Calculated properties

Calculations on Cd6SSe4Te (P3m1) with PET-MAD-S 1.6 (machine-learned potential) yield a lowest q = 0 optical phonon frequency ν_opt (minus sign if imaginary) of 21.59 1/cm, an orientation-averaged phonon thermal conductivity at 300 K of 3.674 W/mK, an in-plane (⊥ c) lattice thermal conductivity at 300 K of 3.648 W/mK, a κL along the c axis at 300 K of 3.726 W/mK and a direction-averaged lattice contribution to the thermal conductivity at 300 K with every element isotopically pure of 3.732 W/mK.
Calculations on YLiOS (P4/nmm) with mTASK yield a hole effective mass (harmonic mean over directions) of 0.767 m_e.
With PET-OMat-S (machine-learned potential), we obtain for Al3AuPd2 (P4/mmm) an average volume per atom of 15.2 A^3/atom.
With DFT-r2SCAN, we obtain for Ga3InBP5 (R3m) an average volume per atom of 19.6 A^3/atom.
With HISS, we obtain for W2ZnO4 (Fd-3m) (-0.75% biaxial strain in the (111) plane) a calculated electronic band gap of 0.00 eV.
Calculations on Na2PbHgCl6 (R3) (+1.5% uniaxial strain along [1-100]) with DFT-PBEsol (remark: without LO-TO splitting) yield a highest Γ-point phonon frequency of 238 1/cm.
Calculations on MoPt2-type Pt2W (at p = 12 GPa) with DFT-PBEsol yield an average DOS within approximately ±0.2 eV of the Fermi level of 0.524 states/eV per atom and an average Fermi velocity of 5.965 10⁵ m/s.
Calculations on NbVW (Imma) with DFT-PBEsol yield an average DOS within approximately ±0.2 eV of the Fermi level of 0.474 states/eV per atom, a Hill shear modulus of 88.60 GPa, an isotropic Young's modulus in the Voigt–Reuss–Hill (VRH) scheme of 235.9 GPa, a direction-averaged ωp of 4.363 eV, a mean ρ0 × λ over crystal directions of 13.81 10⁻¹⁶ Ω m² and an isotropic Poisson ratio (VRH) of 0.331.
Calculations on GaTlLi2Te4 (I-4) with DD-PBE0 yield a calculated lowest direct bandgap of 1.705 eV.
With DFT-PBEsol, we obtain for Ti4AlGeN2 (P-6m2) a B0 of 174 GPa.
With PET-MAD-S 1.6 (machine-learned potential), we obtain for NbHfTi2C4 (P4mm) an average volume per atom of 11.1 A^3/atom.
Calculations on ordered Cd0.25Hg0.375Zn0.375Se (P3m1) with PET-MAD-S 1.6 (machine-learned potential) yield a lowest q = 0 optical phonon frequency ν_opt (minus sign if imaginary) of 16.09 1/cm, an orientation-averaged phonon thermal conductivity at 300 K of 0.950 W/mK, an in-plane (⊥ c) lattice thermal conductivity at 300 K of 1.146 W/mK, a κL along the c axis at 300 K of 0.556 W/mK and a direction-averaged lattice contribution to the thermal conductivity at 300 K with every element isotopically pure of 0.962 W/mK.
Calculations on PdAuNiIn (Pmmm) with PET-OMat-S (machine-learned potential) yield a Hill shear modulus of 49.91 GPa, an isotropic Young's modulus in the Voigt–Reuss–Hill (VRH) scheme of 133.7 GPa, an isotropic Poisson ratio (VRH) of 0.340, an isotropic aggregate VP of 4.081 km s⁻¹, a vt (polycrystal) of 2.010 km s⁻¹ and a Debye temperature ΘD from the average sound velocity of 266.5 K.
Calculations on LiNbO3-type TiMgO3 (uniaxial strain ε = -1% along [11-20]) with DFT-r2SCAN yield a strain energy Es of 0.822 meV/atom and a uniaxial stress (+ tensile, − compressive) of -2.569 GPa.
Calculations on CdSbBr (P21/m) with PET-OMAD-S+D3(BJ) (machine-learned potential) (remark: doubtful: this method may have relaxed the cell to another structure than the given one; without LO-TO splitting) yield a highest Γ-point phonon frequency of 199 1/cm.
Calculations on CSi7 (R3m) with DFT-r2SCAN yield an average volume per atom of 17.7 A^3/atom.
With HISS+SOC, we obtain for Sn2S3Te (Pm) (on the lattice of W2S3Te) a calculated electronic band gap of 0.00 eV.
With DFT-r2SCAN, we obtain for AgPd2As (Fm-3m) (with the lattice vectors of Pd2AgSb) an avg. NN distance rNN of 2.813 Å and a mean distance d_avg of the 8 nearest atoms from the As site of 2.813 Å.
Calculations on Sn3Fe6SiGe2 (Immm) with DFT-PBEsol yield an average DOS within approximately ±0.4 eV of the Fermi level of 0.769 states/eV per atom, a Hill shear modulus of 25.13 GPa, an isotropic Young's modulus in the Voigt–Reuss–Hill (VRH) scheme of 72.09 GPa, a highest Γ-point phonon frequency of the simulation cell of 269.1 1/cm, a Fe2SnGe–Fe2SnSi mixing energy (Fm-3m endmembers as reference) of 3.763 meV/atom and an isotropic Poisson ratio (VRH) of 0.434.
Calculations on Rh2FeNb3 (P4/mmm) with DFT-r2SCAN (remark: doubtful) yield a Hill shear modulus of 53.40 GPa, an isotropic Young's modulus in the Voigt–Reuss–Hill (VRH) scheme of 147.7 GPa, a C11 of 306.4 GPa, a C12 of 138.7 GPa, a C13 of 180.0 GPa and a C33 of 279.0 GPa.
With optB88-vdW, we obtain for Al2CoIr (Fm-3m) (with the lattice vectors of IrRhAl2) a net spin moment of 0.06 μB/atom.
With PET-OMAD-S (machine-learned potential), we obtain for rock salt SnAs (at p = 4 GPa) an average volume per atom of 22.1 A^3/atom.
Calculations on Fe2ErSi2 (I4/mmm) ((001) plane strained biaxially by -1%) with DFT-HSE06 (remark: doubtful) yield an average DOS within approximately ±0.2 eV of the Fermi level of 0.208 states/eV per atom.
With r²SCAN+D4, we obtain for Sr3BPO3 (P63/mmc) an E_form of -2.59 eV atom⁻¹.
Calculations on Sr3InO (Pm-3m) (on the lattice of Ba3InO) with DFT-r2SCAN (remark: without LO-TO splitting) yield a highest Γ-point phonon frequency of 185 1/cm.
Calculations on GaB2P3 (P3m1) with DFT-HSE06 yield an E_form of -0.24 eV atom⁻¹.
With vdW-DF2, we obtain for monoclinic BiBa2SbO6 an E_form of -2.30 eV atom⁻¹.
Calculations on ordered Cd0.75Zn0.25O (P-43m) ((110) plane strained biaxially by +1%) with MACE-MPA-0+D3(BJ) (machine-learned potential) yield a strain energy Es of 1.177 meV/atom and a mean biaxial stress (tension positive) of 1.246 GPa.
With HISS+SOC, we obtain for TaAgAl2 (P4/mmm) a calculated electronic band gap of 0.00 eV.
With SOGGA, we obtain for TiTaGe2Si2 (C2/m) an E_form of -0.47 eV atom⁻¹.
Calculations on Ni2NbCd (P4/mmm) with BEEF-vdW yield an average volume per atom of 15.1 A^3/atom.
Calculations on AuKI2 (P63/mmc) with HISS+SOC yield a me* of 0.48 m_e.